## amorphous Al2O3 film with W(110) top and bottom electrodes and 6.2 × 10¹⁴ cm⁻² of extra oxygen, Al atom (bonded to 3 O at 1.76 to 1.79 Å and 1 W at 2.81 Å; 3.3 Å from the defect's centre; 2.6 Å into the amorphous Al2O3 from the electrode's outer plane) at Cl on O's site (1.8 Å into the amorphous Al2O3 from the electrode's outer plane) in a stack
PBEsol ΔSCF on r²SCAN geometries results
remark: atoms' shifts narrowly missed their lab check; one small model of the interface; the stack has a lower, rebuilt form; includes a wider rearrangement of the stack; atoms move off their sites; the oxide's binding energies are probably too high
Al 2p binding energy relative to the Fermi level, calibrated to one measured line: 73.65 eV